Calculated properties

According to DFT (r2SCAN), the neutral oxygen interstitial in SrScAgSeTe2 [Cmcm] (36 atoms/cell) has a theoretical max. energy gap near E_F of 1.132 eV and a theoretical energy separation between the highest filled and lowest empty states of 1.132 eV.